Crystal	Space group	Case	Method	Mean atomic volume [Å³/atom]
trigonal MgPbSeTe	P3m1	at 3 GPa	LDA	30.8
hexagonal SnZnSc<sub>2</sub>O<sub>6</sub>	P-6m2	-	PET-OMat-S (machine-learned potential)	12.5
orthorhombic Ni<sub>5</sub>CoPtMn	Pmmm	-	SevenNet-0 (machine-learned potential)	11.7
monoclinic GaYInScN<sub>4</sub>	P2/m	-	WC	12.2